First-principles data

| Formula | System | Method | Remark | Anharmonic wavenumber estimated from a Morse potential [1/cm] |
|---|---|---|---|---|
| β-Si3N4(0001) with NH2 and NH coverages of 6.0 and 6.0 nm⁻² | band of the antisymmetric N-H stretch of weakly hydrogen-bonded NH2 bonded to Si (one mode per cell) at the reacting site after the step N-H* + SiMe2(NMe2)2 → N-SiMe(NMe2)2* + CH4, 1.5 nm² cell | r²SCAN+rVV10 | such values missed their lab check in r2SCAN+rVV10; the product may have lower forms; rough for a hydrogen-bonded group | 3422 |
| amorphous SiO2 with 4.1 OH/nm² | band of the O-H stretch of hydrogen-bonded OH bonded to Si (the 3rd highest in wavenumber of 3 such; one mode per cell) at the reacting site before the step O-H* + SiMe3Cl → O-SiMe3* + HCl, 1.5 nm² cell | r²SCAN+rVV10 | such values missed their lab check in r2SCAN+rVV10; one small patch, and a learned potential made the glass; rough for a hydrogen-bonded group | 3273 |
| hydroxylated α-Al2O3(0001) surface with 15.3 bridging OH groups per nm² | band of the O-H stretch of hydrogen-bonded OH bonded to two Al (the higher in wavenumber of 2 such; one mode per cell) at the reacting site after the step O-H* + Hf(OMe)4 → O-Hf(OMe)3* + MeOH, 1.4 nm² cell | r²SCAN+rVV10 | such values missed their lab check in r2SCAN+rVV10; the product may have lower forms; rough for a hydrogen-bonded group | 3207 |
| AlN(10-10), with one NH2 on each top Al and one H on each top N | band of the free N-H stretch of hydrogen-bonded NH2 bonded to Al (one mode per cell) at the reacting site after the step N-H* + HfCl4 → N-HfCl3* + HCl, 0.9 nm² cell | r²SCAN+rVV10 | noisy force constants; the product may have lower forms; rough for a hydrogen-bonded group | 3413 |
| GaN(10-10), with one OH on each top Ga and one H on each top N | band of the O-H stretch of weakly hydrogen-bonded OH bonded to Ga (6 modes per cell), 1.0 nm² cell | r²SCAN+rVV10 | rough for a hydrogen-bonded group | 3515 |
| hydroxylated m-HfO2(-111) surface (OH coverage: 2.3 nm⁻² terminal, 2.3 nm⁻² bridging) | band of the O-H stretch of weakly hydrogen-bonded OH bonded to two Hf (one mode per cell) at the reacting site after the step OH* + aniline → NHPh* + H2O, 1.3 nm² cell | r²SCAN+rVV10 | such values missed their lab check in r2SCAN+rVV10; the product may have lower forms; rough for a hydrogen-bonded group | 3374 |
| hydroxylated β-Ga2O3(010) (5.8 terminal OH/nm², 5.8 bridging OH/nm²) | band of the O-H stretch of hydrogen-bonded OH bonded to two Ga (the 4th highest in wavenumber of 4 such; 2 modes per cell), 1.4 nm² cell | r²SCAN+rVV10 | such values missed their lab check in r2SCAN+rVV10; noisy force constants; rough for a hydrogen-bonded group | 2597 |
| hydroxylated (10-10) face of wurtzite-phase ZnO with singly coordinated OH at 3.0 nm⁻², bridging OH at 3.0 nm⁻² and molecular H2O at 3.0 nm⁻² | band of the symmetric O-H stretch of hydrogen-bonded OH2 bonded to Zn (4 modes per cell), 1.3 nm² cell | r²SCAN+rVV10 | such values missed their lab check in r2SCAN+rVV10; rough for a hydrogen-bonded group | 2721 |